First-principles data

Boltzmann transport at a constant relaxation time (r2SCAN's bands fitted to HSE06's, with spin-orbit coupling) run on TlRh5S8 (space group P-1), temperature: 600, bands: hse06, doping: 19 finished: Seebeck coefficient with 10¹⁹ holes per cm³ at 600 K from the bands alone = 468 μV/K, conductivity mass with 10¹⁹ holes per cm³ at 600 K = 1.21 mₑ, complexity factor with 10¹⁹ holes per cm³ at 600 K = 2.0, peak power factor with holes at 600 K for 10 fs = 20.4 μW/(cm K²), peak power factor with holes at 600 K for 10 fs along the best axis = 25.8 μW/(cm K²), ratio of the best axis's peak power factor with holes at 600 K to the worst axis's at that doping = 1.7
Boltzmann transport at a constant relaxation time (r2SCAN's bands fitted to HSE06's, with spin-orbit coupling) run on CaZn2As2 (space group P-3m1), temperature: 600, bands: hse06, doping: 19 finished: Seebeck coefficient with 10¹⁹ holes per cm³ at 600 K from the bands alone = 303 μV/K, conductivity mass with 10¹⁹ holes per cm³ at 600 K = 0.39 mₑ, complexity factor with 10¹⁹ holes per cm³ at 600 K = 1.6, peak power factor with holes at 600 K for 10 fs = 13.1 μW/(cm K²), peak power factor with holes at 600 K for 10 fs along the best axis = 13.4 μW/(cm K²), ratio of the best axis's peak power factor with holes at 600 K to the worst axis's at that doping = 1.0
Boltzmann transport at a constant relaxation time (r2SCAN's bands fitted to HSE06's, with spin-orbit coupling) run on ordered RuGe0.5Si0.5 (space group P21), temperature: 600, bands: hse06, doping: 19 finished: Seebeck coefficient with 10¹⁹ holes per cm³ at 600 K from the bands alone = 398 μV/K, conductivity mass with 10¹⁹ holes per cm³ at 600 K = 1.46 mₑ, complexity factor with 10¹⁹ holes per cm³ at 600 K = 2.7, peak power factor with holes at 600 K for 10 fs = 37.1 μW/(cm K²), peak power factor with holes at 600 K for 10 fs along the best axis = 39.7 μW/(cm K²), ratio of the best axis's peak power factor with holes at 600 K to the worst axis's at that doping = 1.1
Boltzmann transport at a constant relaxation time (r2SCAN's bands fitted to HSE06's, with spin-orbit coupling) run on RbNbSe3 (space group P212121), temperature: 600, bands: hse06, doping: 19 finished: Seebeck coefficient with 10¹⁹ holes per cm³ at 600 K from the bands alone = 464 μV/K, conductivity mass with 10¹⁹ holes per cm³ at 600 K = 1.42 mₑ, complexity factor with 10¹⁹ holes per cm³ at 600 K = 1.5, peak power factor with holes at 600 K for 10 fs = 17.9 μW/(cm K²), peak power factor with holes at 600 K for 10 fs along the best axis = 47.5 μW/(cm K²), ratio of the best axis's peak power factor with holes at 600 K to the worst axis's at that doping = 19.0
Boltzmann transport at a constant relaxation time (r2SCAN's bands fitted to HSE06's, with spin-orbit coupling) run on SnSb2Te4 (space group R-3m), temperature: 600, bands: hse06, doping: 19 finished: Seebeck coefficient with 10¹⁹ holes per cm³ at 600 K from the bands alone = 314 μV/K, conductivity mass with 10¹⁹ holes per cm³ at 600 K = 0.18 mₑ, complexity factor with 10¹⁹ holes per cm³ at 600 K = 7.5, peak power factor with holes at 600 K for 10 fs = 52.4 μW/(cm K²), peak power factor with holes at 600 K for 10 fs along the best axis = 56.1 μW/(cm K²), ratio of the best axis's peak power factor with holes at 600 K to the worst axis's at that doping = 1.2
Boltzmann transport at a constant relaxation time (r2SCAN's bands fitted to HSE06's, with spin-orbit coupling) run on GeSbSe (space group Pnna), temperature: 600, bands: hse06, doping: 19 finished: Seebeck coefficient with 10¹⁹ holes per cm³ at 600 K from the bands alone = 493 μV/K, conductivity mass with 10¹⁹ holes per cm³ at 600 K = 1.40 mₑ, complexity factor with 10¹⁹ holes per cm³ at 600 K = 2.1, peak power factor with holes at 600 K for 10 fs = 22.6 μW/(cm K²), peak power factor with holes at 600 K for 10 fs along the best axis = 28.6 μW/(cm K²), ratio of the best axis's peak power factor with holes at 600 K to the worst axis's at that doping = 1.6
Boltzmann transport at a constant relaxation time (r2SCAN's bands fitted to HSE06's, with spin-orbit coupling) run on ZnSb2 (space group P41212), temperature: 600, bands: hse06, doping: 19 finished: Seebeck coefficient with 10¹⁹ holes per cm³ at 600 K from the bands alone = 366 μV/K, conductivity mass with 10¹⁹ holes per cm³ at 600 K = 0.83 mₑ, complexity factor with 10¹⁹ holes per cm³ at 600 K = 1.0, peak power factor with holes at 600 K for 10 fs = 11.6 μW/(cm K²), peak power factor with holes at 600 K for 10 fs along the best axis = 15.1 μW/(cm K²), ratio of the best axis's peak power factor with holes at 600 K to the worst axis's at that doping = 3.3
Boltzmann transport at a constant relaxation time (r2SCAN's bands fitted to HSE06's, with spin-orbit coupling) run on SnS (space group P41212), temperature: 600, bands: hse06, doping: 19 finished: Seebeck coefficient with 10¹⁹ holes per cm³ at 600 K from the bands alone = 407 μV/K, conductivity mass with 10¹⁹ holes per cm³ at 600 K = 0.55 mₑ, complexity factor with 10¹⁹ holes per cm³ at 600 K = 3.1, peak power factor with holes at 600 K for 10 fs = 25.2 μW/(cm K²), peak power factor with holes at 600 K for 10 fs along the best axis = 32.5 μW/(cm K²), ratio of the best axis's peak power factor with holes at 600 K to the worst axis's at that doping = 3.0
Boltzmann transport at a constant relaxation time (r2SCAN's bands fitted to HSE06's, with spin-orbit coupling) run on CaPbSnTe3 (space group I4mm), temperature: 600, bands: hse06, doping: 19 finished: Seebeck coefficient with 10¹⁹ holes per cm³ at 600 K from the bands alone = 345 μV/K, conductivity mass with 10¹⁹ holes per cm³ at 600 K = 0.20 mₑ, complexity factor with 10¹⁹ holes per cm³ at 600 K = 6.9, peak power factor with holes at 600 K for 10 fs = 34.7 μW/(cm K²), peak power factor with holes at 600 K for 10 fs along the best axis = 45.3 μW/(cm K²), ratio of the best axis's peak power factor with holes at 600 K to the worst axis's at that doping = 3.2
Boltzmann transport at a constant relaxation time (r2SCAN's bands fitted to HSE06's, with spin-orbit coupling) run on SrNiO3 (space group R32), temperature: 600, bands: hse06, doping: 19 finished: Seebeck coefficient with 10¹⁹ holes per cm³ at 600 K from the bands alone = 656 μV/K, conductivity mass with 10¹⁹ holes per cm³ at 600 K = 4.94 mₑ, complexity factor with 10¹⁹ holes per cm³ at 600 K = 2.1, peak power factor with holes at 600 K for 10 fs = 38.0 μW/(cm K²), peak power factor with holes at 600 K for 10 fs along the best axis = 48.2 μW/(cm K²), ratio of the best axis's peak power factor with holes at 600 K to the worst axis's at that doping = 2.7
Boltzmann transport at a constant relaxation time (r2SCAN's bands fitted to HSE06's, with spin-orbit coupling) run on Na2AuP (space group Cmcm), temperature: 600, bands: hse06, doping: 19 finished: Seebeck coefficient with 10¹⁹ holes per cm³ at 600 K from the bands alone = 393 μV/K, conductivity mass with 10¹⁹ holes per cm³ at 600 K = 0.77 mₑ, complexity factor with 10¹⁹ holes per cm³ at 600 K = 1.6, peak power factor with holes at 600 K for 10 fs = 35.2 μW/(cm K²), peak power factor with holes at 600 K for 10 fs along the best axis = 73.3 μW/(cm K²), ratio of the best axis's peak power factor with holes at 600 K to the worst axis's at that doping = 12.4
Boltzmann transport at a constant relaxation time (r2SCAN's bands fitted to HSE06's, with spin-orbit coupling) run on BaSe2 (space group C2/c), temperature: 600, bands: hse06, doping: 19 finished: Seebeck coefficient with 10¹⁹ holes per cm³ at 600 K from the bands alone = 518 μV/K, conductivity mass with 10¹⁹ holes per cm³ at 600 K = 1.94 mₑ, complexity factor with 10¹⁹ holes per cm³ at 600 K = 1.7, peak power factor with holes at 600 K for 10 fs = 22.0 μW/(cm K²), peak power factor with holes at 600 K for 10 fs along the best axis = 46.8 μW/(cm K²), ratio of the best axis's peak power factor with holes at 600 K to the worst axis's at that doping = 15.7
Boltzmann transport at a constant relaxation time (r2SCAN's bands fitted to HSE06's, with spin-orbit coupling) run on ordered Hg0.5Cd0.5Te (space group I-42d), temperature: 600, bands: hse06, doping: 19 finished: Seebeck coefficient with 10¹⁹ holes per cm³ at 600 K from the bands alone = 343 μV/K, conductivity mass with 10¹⁹ holes per cm³ at 600 K = 0.51 mₑ, complexity factor with 10¹⁹ holes per cm³ at 600 K = 1.7, peak power factor with holes at 600 K for 10 fs = 14.3 μW/(cm K²), peak power factor with holes at 600 K for 10 fs along the best axis = 14.4 μW/(cm K²), ratio of the best axis's peak power factor with holes at 600 K to the worst axis's at that doping = 1.0